Simulation summary

Task: estimate the r2SCAN meta-GGA result for a PbFCl-type NdSF(100) slab (NdSF-terminated, with NdSF beneath) (remark: 4f levels left out).
Answer: azimuthally averaged tensile surface stress 0.5 N/m

Q: What does r2SCAN meta-GGA give for the (001) surface of Pd2Si (space group Pnma) (ending in Pd over Si)?
A: The azimuthally averaged tensile surface stress is 1.4 N/m.

Task: estimate the r2SCAN meta-GGA result for a Ba$_3$In$_2$O$_5$F$_2$(001) slab (space group I4/mmm) (F-terminated, with Ba beneath).
Answer: azimuthally averaged tensile surface stress 0.5 N/m

Q: What does r2SCAN meta-GGA give for a GeSi$_2$S$_6$(11$\bar{1}$) slab (space group C2/c) (S-terminated, with S and SiS beneath)?
A: The azimuthally averaged tensile surface stress is -0.5 N/m.

Q: What does r2SCAN meta-GGA give for the (001) surface plane of potassium bismuth oxide KBiO$_2$ (space group C2/c) (O-terminated, with KBi beneath)?
A: The azimuthally averaged tensile surface stress is 0.6 N/m.

Task: estimate the r2SCAN meta-GGA result for the (010) surface of Ba2Zr6O13 (space group C2/m) (ending in Ba2Zr6O13 over Ba2Zr6O13).
Answer: azimuthally averaged tensile surface stress 0.4 N/m

Q: What does r2SCAN meta-GGA give for the (100) surface of MnGaSe3 (space group Pnma) (ending in Se over Se and Mn)?
A: The azimuthally averaged tensile surface stress is 0.2 N/m.

Q: What does r2SCAN meta-GGA give for the (011) surface plane of barium neodymium cobalt oxide Ba$_2$Nd$_2$Co$_4$O$_{11}$ (space group Pmmm) (terminated by a half layer of O, with O beneath) (remark: 4f levels left out)?
A: The azimuthally averaged tensile surface stress is 0.8 N/m.